Fe2OCl2 in Fddd was studied in r²SCAN+U, where its hole mass (along c) equals 4.8 m_e, its hole mass (along b) equals 12 m_e and its hole mass (along a) equals 16 m_e.
Within r2SCAN, Li$_3$In$_2$(PO$_4$)$_3$ in No. 14 is found to have a hole mass (along b) of 3.2 m_e.
C$_6$H$_{17}$AsN$_2$O$_5$ in No. 2 was studied in r²SCAN+rVV10, where its hole mass (at 22° from [01−1]) equals 11 m_e, its hole mass (at 20° from the normal to the ac plane) equals 21 m_e and its hole mass (at 12° from a) equals 34 m_e.
Within r2SCAN, Pd2HfF8 in C2/m is found to have a hole mass (at 29° from [10−1]) of 8.6 m_e and a hole mass (at 12° from [101]) of 17 m_e.